Simulation summary

With hybrid DFT (HSE06), we obtain for the (Ge_{Al}–Si_{Al}) defect complex in AlN (charge +1, spin 1/2, about Cs symmetry, nucleus: N with 3 Al at 1.90 to 1.91 Å and 1 Ge at 1.93 Å, 1.93 Å from the atom with the most spin, mean of 2 alike) (remark: this charge is never the stable one) a nitrogen-14 hyperfine interaction tensor eigenvalue closest to zero of 25.6 MHz, an intermediate-magnitude principal value of the ¹⁴N hyperfine tensor of 25.7 MHz, a principal ¹⁴N hyperfine coupling constant of largest magnitude of 33.6 MHz and a core contribution to A_iso(¹⁴N) of -1.95 MHz.

With DFT (r2SCAN), we obtain for an O vacancy occupied by a single H atom in amorphous In-Si-Zn-O (In:Si:Zn = 3:1:2) (averaged over sites) (remark: a learned potential made the glass; not checked against measurements; the RPA puts such levels lower in energy; some of its traps are shallow in r2SCAN, and may ionise in a larger cell; at some sites another trap is over 1 eV lower) a (+1/-1) thermodynamic transition level below the conduction band edge of -0.80 eV and an E_CBM − ε(+1/-1), with any energy-lowering hop made in each charge state of -0.95 eV.

Calculations on the gas-phase dissociation LaEt2(OH) → LaEt2 + OH with ωB97M-V//ωB97X-D3(BJ) (remark: not checked against measurements) yield an energy required to break the bond at T = 0 K of 5.47 eV.

With HSE06 on r2SCAN geometries, we obtain for an O atom (bonded to 4 Zn; 3.35 Å from the defect) at an O vacancy (charge 0; the missing O was bonded to 1 In and 2 Zn; nearest metals Zn at 1.6 Å, Zn at 1.6 Å, In at 1.9 Å, Zn at 3.3 Å and Zn at 3.4 Å) in amorphous oxide of In and Zn in the atomic ratio 1:2 (remark: such values missed their lab check; a learned potential made the glass) a nuclear quadrupole coupling constant C_Q of ¹⁷O of 4.40 MHz.